Computed values

A (100) slab of PtHfGe2 [Pmn21] (5.8 Å thick) was studied in PBE, where its mean NN distance equals 2.627 Å, its height difference between the highest and lowest nuclei in the film equals 4.512 Å and its shortest interatomic contact equals 2.436 Å.

Within PBEsol, a (001) slab of rock-salt potassium chloride (6.2 Å thick) is found to have a calculated lowest direct bandgap of 5.011 eV. In experiments on bulk KCl (rock salt, Fm-3m), the band gap is 8.7 eV (mostly low-temperature values).

GaAlIn4N6 [Cm] was studied in PET-OMat-S (machine-learned potential), where its E_form equals -0.27 eV/atom.

A 2D sheet of ordered AlSe0.5S0.5 [R3m] (4-layer-thick film) was studied in r²SCAN+D3(BJ) (remark: doubtful), where its ionisation energy equals 5.88 eV.

Within PBE, a sheet of GeBiSbTe4 is found to have a CBM depth below vacuum of 4.23 eV.

Within PBEsol, a (010) slab of monoclinic zinc tungstate (17.5 Å thick) (remark: doubtful: it includes the strain energy of another functional's geometry) is found to have a surface energy per unit area of 0.41 J/m².

A (11-20) slab of AlYN2 [R-3m] (4.8 Å thick) was studied in PBEsol, where its mean NN distance equals 2.057 Å, its height difference between the highest and lowest nuclei in the film equals 3.422 Å and its shortest interatomic contact equals 1.915 Å.

Within MACE-MPA-0 (machine-learned potential), substitutional antimony on the germanium site in antifluorite magnesium germanide (substituted fraction x = 1/8) is found to have a substitution energy E_sub of -0.05 eV.